monoclinic Sc2LaRb3Te6 in C2/m by r2SCAN+rVV10 → calculated least direct gap with spin-orbit coupling 1.68 eV
rhombohedral GaCoLa2O6 in R-3 by r2SCAN+U → electron mass (in the ab plane) 1.1 m_e, electron mass (along c) 1.1 m_e
monoclinic Cu4Mg3Y2 in C2/m by r²SCAN → colour CIELAB (L*) 83, colour CIELAB (a*) 1, colour CIELAB (b*) 7, colour CIELAB (C*) 7
Ti4InC2Se in P-6m2 by r²SCAN → elastic constant (C11) 314 GPa, elastic constant (C12) 73.5 GPa, elastic constant (C13) 70.7 GPa, elastic constant (C33) 289 GPa, elastic constant (C44) 108 GPa
rhombohedral Bi2HgK2Cs2 in R-3m by r2SCAN+rVV10 → mean Bader basin volume (Cs) 45.6 Å³, mean Bader basin volume (K) 28.5 Å³, mean Bader basin volume (Hg) 40.1 Å³, mean Bader basin volume (Bi) 72.5 Å³
tetragonal BeLi2H4 in I-42m by r²SCAN → mean Bader charge (Li) 0.89 e, mean Bader charge (Be) 1.62 e, mean Bader charge (H) -0.85 e
tetragonal PtLa5Te4 in I4/mmm by r2SCAN+rVV10 → interband ε2 (3 eV) 5.3, interband ε2 (5 eV) 8.7
tetragonal FeMnPaP2 in I-4m2 by r²SCAN → interband ε2 (0.5 eV) 11, interband ε2 (0.75 eV) 4.8, interband ε2 (1 eV) 17, interband ε2 (1.25 eV) 25, interband ε2 (1.5 eV) 28, interband ε2 (2 eV) 26
Cu3AsSe4 in P-43m by r²SCAN → plasma frequency 2.91 eV, rms Fermi velocity 4.69 ×10⁵ m/s, resistivity times mean free path 28.0 ×10⁻¹⁶ Ω m²
triclinic C16H22Cl6F2N2Sn in P-1 by r2SCAN+rVV10 → field gradient Vzz (F) 27.3 ×10²¹ V/m², field gradient's asymmetry (F) 0.19
Ta5Ga in Cmmm by r²SCAN → colour CIELAB (L*) 80, colour CIELAB (a*) 0.00, colour CIELAB (b*) 5, colour CIELAB (C*) 5
cubic SnNiRb2Br6 in Fm-3m by r2SCAN+U+rVV10 → mean electron mass 1.60 electron masses
rhombohedral AuCuPt2 in R-3m by r²SCAN → colour CIELAB (L*) 85, colour CIELAB (a*) 0.00, colour CIELAB (b*) 5, colour CIELAB (C*) 5
K3Th2NpN6 in C2/m by r²SCAN → distance to the next valence band 0.56 eV
tetragonal Ni4UP2 in P42/mnm by r²SCAN → states at the Fermi level 0.73 per eV per atom
cubic InZnRhTi in F-43m by r²SCAN → permittivity at 633 nm (ε1) 2.4, permittivity at 633 nm (ε2) 21
monoclinic SnCsH in P21/m by r2SCAN+rVV10 → hole mass (along b) 0.92 m_e, hole mass (at 10° from the normal to the bc plane) 1.3 m_e, hole mass (at 10° from c) 3.3 m_e
monoclinic InAu2Sr2 in C2/c by r²SCAN → plasma frequency 3.29 eV, rms Fermi velocity 4.20 ×10⁵ m/s, resistivity times mean free path 21.1 ×10⁻¹⁶ Ω m², lowest plasma frequency 3.01 eV, highest plasma frequency 3.75 eV, resistivity times mean free path along best axis 17.3 ×10⁻¹⁶ Ω m²
Cu2AuSiS4 in I-42m by r²SCAN → permittivity at 633 nm (ε1) 4.6, permittivity at 633 nm (ε2) 0.63
monoclinic Ga3Ag2Ca in C2/m by r²SCAN → interband ε2 (0.5 eV) 117, interband ε2 (0.75 eV) 75, interband ε2 (1 eV) 53, interband ε2 (1.25 eV) 35, interband ε2 (1.5 eV) 28, interband ε2 (2 eV) 20
monoclinic Mn2Sb3Te in Pm by r²SCAN → electrons per atom (filled shells, Te 5s) 1.8, band centre from the Fermi level (filled shells, Te 5s) -11.79 eV, electrons per atom (filled shells, Te 5p) 4.5, band centre from the Fermi level (filled shells, Te 5p) -3.38 eV
C22H26F6N6O8PtS2 in P-1 by r2SCAN+rVV10 → electrons per atom (filled shells, N 2p) 3.8, band centre from the valence band top (filled shells, N 2p) -6.02 eV, electrons per atom (filled shells, H 1s) 0.6, band centre from the valence band top (filled shells, H 1s) -6.10 eV, electrons per atom (filled shells, Pt 5d) 8.4, band centre from the valence band top (filled shells, Pt 5d) -2.18 eV
orthorhombic SnPd2La2 in Immm by r²SCAN → states at the Fermi level per eV per atom of its element (La 5d) 0.37, states at the Fermi level per eV per atom of its element (La 4f) 0.054, states at the Fermi level per eV per atom of its element (Pd 4d) 0.099, states at the Fermi level per eV per atom of its element (Sn 5s) 0.025, states at the Fermi level per eV per atom of its element (Sn 5p) 0.26
BaZn3P3 in Pm-3n by r²SCAN → states at the Fermi level 0.15 per eV per atom